We ran LDA on Co (space group Fm3̄m) (ferromagnetic (001) planes stacked antiferromagnetically) (remark: doubtful: it includes the strain energy of another functional's geometry) and found that its total energy with respect to the ferromagnetically initialised solution is 280.2 meV per Co atom.